Calculated properties

[transition-state theory on r2SCAN+rVV10] model SiOCH: methylated a-SiO2, 2.8 Si-CH3 nm⁻², 1.4 OH nm⁻², H2 adsorbed on a full inhibitor layer of hexamethyldisilazane (bound by SiMe3(NHSiMe3) + H* → SiC3H9* + SiC3H11N; 0.7 per nm²), 1.45 nm² slab cell, gas phase at 10 Pa (remark: this method missed its lab check on layers' densities and losses; one patch of a glass that a learned potential made; the slab may have a lower form): log10 of the equilibrium fractional coverage of the molecular (non-dissociated) precursor state at 250 °C, ignoring its reactions = -7.8